r2SCAN meta-GGA gives Bi5TiLa3 (space group P6_3/mcm, No. 193) (r2SCAN-optimized geometry) (remark: without dispersion, so weakly bound layers or chains may lie too far apart) a ballistic conductance per unit area across the (0001) plane of 0.291 ×10¹⁵ S/m², a ballistic conductance per unit area across the (10-10) plane of 0.132 ×10¹⁵ S/m², a ballistic conductance per unit area across the (11-20) plane of 0.133 ×10¹⁵ S/m² and a ballistic conductance per unit area across the (10-11) plane of 0.260 ×10¹⁵ S/m².
r2SCAN + spin-orbit coupling predicts that Pd2MgCa2 (space group Immm, No. 71) (remark: not checked against measurements) has a ballistic conductance per unit area across the (001) plane of 0.427 ×10¹⁵ S/m², a ballistic conductance per unit area across the (100) plane of 0.531 ×10¹⁵ S/m², a ballistic conductance per unit area across the (010) plane of 0.527 ×10¹⁵ S/m², a ballistic conductance per unit area across the (110) plane of 0.551 ×10¹⁵ S/m², a ballistic conductance per unit area across the (101) plane of 0.545 ×10¹⁵ S/m² and a ballistic conductance per unit area across the (011) plane of 0.518 ×10¹⁵ S/m².
HSE06 hybrid DFT predicts that Ti3Pd5 (space group P4/mmm) (r2SCAN structure) (remark: the lattice has imaginary phonons at 295 K in one or more functionals) has a ballistic conductance per unit area across the (001) plane of 0.274 ×10¹⁵ S/m², a ballistic conductance per unit area across the (100) plane of 0.597 ×10¹⁵ S/m², a ballistic conductance per unit area across the (110) plane of 0.606 ×10¹⁵ S/m², a ballistic conductance per unit area across the (101) plane of 0.578 ×10¹⁵ S/m² and a ballistic conductance per unit area across the (111) plane of 0.597 ×10¹⁵ S/m².
r2SCAN meta-GGA gives BaAlGeF (space group P4/nmm) (r2SCAN structure) a ballistic conductance per unit area across the (001) plane of 0.00342 ×10¹⁵ S/m², a ballistic conductance per unit area across the (100) plane of 0.0951 ×10¹⁵ S/m², a ballistic conductance per unit area across the (110) plane of 0.0988 ×10¹⁵ S/m², a ballistic conductance per unit area across the (101) plane of 0.0875 ×10¹⁵ S/m² and a ballistic conductance per unit area across the (111) plane of 0.0946 ×10¹⁵ S/m².
r2SCAN meta-GGA gives RuScGe (space group P-62m, No. 189) (r2SCAN-optimized geometry) a ballistic conductance per unit area across the (0001) plane of 0.538 ×10¹⁵ S/m², a ballistic conductance per unit area across the (10-10) plane of 0.0548 ×10¹⁵ S/m², a ballistic conductance per unit area across the (11-20) plane of 0.0559 ×10¹⁵ S/m² and a ballistic conductance per unit area across the (10-11) plane of 0.467 ×10¹⁵ S/m².
r2SCAN meta-GGA gives Hg7K2 (space group P-3m1, No. 164) (r2SCAN-optimized geometry) a ballistic conductance per unit area across the (0001) plane of 0.285 ×10¹⁵ S/m², a ballistic conductance per unit area across the (10-10) plane of 0.300 ×10¹⁵ S/m², a ballistic conductance per unit area across the (11-20) plane of 0.307 ×10¹⁵ S/m² and a ballistic conductance per unit area across the (10-11) plane of 0.313 ×10¹⁵ S/m².
TASK predicts that CsCl-type AgSc (remark: not checked against measurements) has a ballistic conductance per unit area across the (001) plane of 0.685 ×10¹⁵ S/m², a ballistic conductance per unit area across the (110) plane of 0.781 ×10¹⁵ S/m², a ballistic conductance per unit area across the (111) plane of 0.829 ×10¹⁵ S/m² and an orientation-averaged ballistic conductance per unit area of 0.774 ×10¹⁵ S/m².
r2SCAN + spin-orbit coupling predicts that β-Al3Y (space group R-3m, No. 166) (r2SCAN-optimized geometry) has a ballistic conductance per unit area across the (0001) plane of 0.404 ×10¹⁵ S/m², a ballistic conductance per unit area across the (10-10) plane of 0.377 ×10¹⁵ S/m², a ballistic conductance per unit area across the (11-20) plane of 0.383 ×10¹⁵ S/m² and a ballistic conductance per unit area across the (10-11) plane of 0.385 ×10¹⁵ S/m².